We ran r²SCAN+rVV10 on rescaled r²SCAN geometries on Br at a vacancy trap site in tungsten [Pm-3n] (lowest in energy of the symmetry-distinct W sites) (remark: not checked against measurements) and found that its base-10 logarithm of the number of vacancies per host atom needed to bind half of the bromine atoms at 100 °C is -109.5, its base-10 logarithm of the number of vacancies per host atom needed to bind half of the bromine atoms at 400 °C is -61.0 and its base-10 logarithm of the number of vacancies per host atom needed to bind half of the bromine atoms at 800 °C is -38.6.